First-principles data

Crystal; Symmetry; Case; Functional; Result
MgZrCu₄; F4̄3m, cubic; -; DFT (LDA); net magnetic moment 0.00 μB/atom
KHfON; P4/nmm, tetragonal; neutral Hf vacancy defect; DFT-r2SCAN; change of the net moment by a vacancy 2 μB
Nb₂Fe₂CoSi; Cmcm, orthorhombic; -; DFT-r2SCAN; formation energy -0.36 eV/atom
AgMnSn₆O₁₆; Pmmm, orthorhombic; -; DFT-HSE06; theoretical band gap 0.00 eV
PbZrSiO5; C2/c; -; DFT-r2SCAN; formation energy -2.85 eV/atom
Ir₄SiTe₇; R3, rhombohedral; -; DFT-r2SCAN; bulk modulus 128 GPa
La₂YMgO₅Cl; P2₁/c, monoclinic; -; r2SCAN+rVV10; bulk modulus 91 GPa
Ce₃N₄; I4̄3d, cubic; -; DFT-HSE06; formation energy -1.21 eV/atom